Simulation summary

[HSE06-D3//r2SCAN+rVV10] SiMe2Cl2 adsorbed on amorphous HfO2 with 6.7 OH per nm², coverage 0.84 per nm², intact (remark: not checked against measurements; one small patch, and a learned potential made the glass; at best metastable, as a reacted form is lower in r2SCAN+rVV10; a bond of the surface opens): E_ads (negative for stable adsorption) = -1.12 eV
[r2SCAN] a-InGaZnO4 at a low density of 5.53 g/cm³, Ga atom (bonded to 4 O; 3.77 Å from the defect) at an O vacancy (charge +2; the missing O was bonded to 1 In, 1 Ga and 2 Zn; nearest metals Ga at 2.4 Å, In at 2.5 Å, Zn at 2.5 Å, Zn at 2.8 Å and Ga at 3.2 Å) (remark: such values missed their lab check; a learned potential made the glass): nuclear quadrupole coupling constant C_Q of ⁷¹Ga = 22.0 MHz, EFG asymmetry parameter η = 0.52
[harmonic transition-state theory on RPBE//rev-vdW-DF2] the reaction SiH2Cl2* → SiH2Cl* + Cl* on Co(0001) (remark: it probably has a faster way to split; only an estimate, as no saddle converged; a reactant or product has no intact minimum): log10 of the reverse rate constant in s⁻¹ at 300 °C, per site at unit coverages = 1.4
[r2SCAN] TaN (P-6m2, #187), WC-type crystal, [0001] tensile test, cell otherwise free to relax: lateral strain normal to both the tensile axis and [2-1-10] at 1% elongation = -0.2 %, lateral strain normal to both the tensile axis and [2-1-10] at 2.5% elongation = -0.4 %, lateral strain normal to both the tensile axis and [2-1-10] at 5% elongation = -0.7 %, lateral strain normal to both the tensile axis and [2-1-10] at 7.5% elongation = -1.0 %, lateral strain normal to both the tensile axis and [2-1-10] at 10% elongation = -1.3 %, lateral strain normal to both the tensile axis and [2-1-10] at 12.5% elongation = -1.5 %
[DD-RSH-CAM] YAl3N4 (Cm, #8), Sb-for-Y substitution, atomically ordered alloy: distance between Sb and its nearest neighbor N in the +2 charge state = 1.95 Å, off-centre displacement of the Sb atom at charge +2 = 0.03 Å, distance between Sb and its nearest neighbor N in the +1 charge state = 2.00 Å, off-centre displacement of the Sb atom at charge +1 = 0.23 Å, distance between Sb and its nearest neighbor N in the 0 charge state = 2.07 Å, off-centre displacement of the Sb atom at charge 0 = 0.39 Å
[r2SCAN] Si, complex of an interstitial Li atom and a substitutional B atom, charge state 0 (remark: such values missed their lab check; one k-point can split like atoms by about 0.3 eV; the frozen core may make Si's shifts 10 to 20% too large): initial-state Si 2p core-level binding-energy shift relative to the perfect crystal, averaged over 2 atoms 5.3 Å from the defect center = 0.13 eV
[LAK on r2SCAN geometries] a-In–Ga–Zn–O with cation ratio In:Ga:Zn = 2:2:1, In atom (bonded to 6 O; 2.55 Å from the defect) at interstitial H (charge +1; as a hydroxyl; nearest metals Ga at 2.5 Å, Ga at 2.5 Å, In at 2.6 Å, Ga at 2.7 Å and In at 3.1 Å) (remark: such values missed their lab check, which had only other elements; a learned potential made the glass): C_Q(¹¹⁵In) = -342 MHz
[PBEsol] GaN (wurtzite), Zn content 16.7% and Ti content 16.7% of cation sites, cell and ions relaxed to zero stress, one Ga32Zn8Ti8N48 SQS cell, single ferroelectric domain (remark: not checked against measurements): piezoelectric coefficient e33 = 0.96 C/m2, piezoelectric coefficient e31 = -0.42 C/m2, piezoelectric coefficient e15 = -0.22 C/m2, e31,f = -0.77 C/m2